Computed values

Task: estimate the hybrid DFT (HSE06) result for Ga on Sn's site next to interstitial H in rutile SnO2 [P42/mnm] (charge +1, spin 1/2, about C1 symmetry, nucleus: Sn with 6 O at 2.00 to 2.18 Å, 2.18 Å from the atom with the most spin) (remark: the isotropic part lacks core polarization).
Answer: A(¹¹⁹Sn) principal value (smallest in magnitude) 107 MHz, A(¹¹⁹Sn) principal value (middle in magnitude) 110 MHz and tin-119 hyperfine tensor eigenvalue with the largest absolute value 123 MHz